Calculated properties

formula & space group & case & theory & remark & ΔE$_f$(q = 0) with the Fermi energy at the VBM [eV] & ΔE$_f$(q = -1) with the Fermi energy at the VBM [eV] \\
\hline
BaSi$_6$ON$_8$ & Imm2 & N-site C, 4d position, fractional coordinates 0, 0.31, 0.81, optimal growth conditions for forming this defect & r2SCAN with HSE06 band edges & further charges may be stable & 1.90 & 3.71 \\